Calculated properties

With PBEsol on HSE06 geometries, we obtain for an Al substitutional on Ge paired with an Al substitutional on Ge in α-quartz germanium(IV) oxide (charge -1, spin 1/2, about C1 symmetry, nucleus: Ge with 4 O at 1.70 to 1.75 Å, 4.35 Å from the atom with the most spin) (remark: the isotropic part lacks core polarization) a ⁷³Ge Fermi contact hyperfine interaction of 1.40 MHz and a uniaxial part (A∥ − A_iso)/2 of the Ge-73 hyperfine tensor of -0.07 MHz.
With DD-PBE0 on HSE06 geometries, we obtain for C on a lattice site paired with H at an interstitial site in diamond-cubic germanium (space group Fd-3m, no. 227) (at the measured lattice, charge 0, spin 1/2, about C3v symmetry, nucleus: Ge with 4 Ge at 2.41 to 2.45 Å, 2.41 Å from the atom with the most spin, mean of 3 alike) (remark: the isotropic part lacks core polarization) a ⁷³Ge Fermi contact hyperfine interaction of 2.59 MHz and a uniaxial part (A∥ − A_iso)/2 of the Ge-73 hyperfine tensor of -0.85 MHz.